Simulation summary

Task: estimate the HSE06-D3(BJ)//r2SCAN+rVV10 result for the etch step (*O)3SiF + HF(g) + H2O(g) → (*O)2SiF2 + *OH + H2O(g) (HF breaking the Si-O back bond, with H2O as the proton's relay) on α-cristobalite SiO2(101) with 4.9 F per nm² (1.63 nm² cell) (remark: not checked against measurements).
Answer: combined adsorption energy E$_{ads}$ of both molecules in the pre-reaction complex (negative if favourable) -0.82 eV, E$_{rxn}$ (non-interacting products minus non-interacting reactants) 0.20 eV, E(separated products) − E(separated reactants) at the best site found -0.25 eV and energy of the adsorbed products relative to the separated reactants -0.39 eV